{"compound": "amorphous SiO2 surface at a coverage of 4.1 OH per nm²", "system": "C atom (in a molecule with no bond to the surface; bonded to N and 3 C; one of 2 alike) of intact adsorbed SiH2(NHtBu)2, surface coverage 0.69 nm⁻²", "method": "HSE06 ΔSCF on r2SCAN+rVV10 geometries", "remark": "not checked against measurements; one small patch, and a learned potential made the glass; the surface is metastable, as it has a lower form", "core-level C 1s binding-energy shift (relative to C bonded to N and 3 C in gaseous SiH2(NHtBu)2) [eV]": -0.34}